Computed values

## ordered Hf0.5Zr0.5Se1.5S0.5, sheet
DFT (PBEsol) results
E_mix (reference: HfZrS4 and HfZrSe4 sheets of the same type): -0.826 meV/atom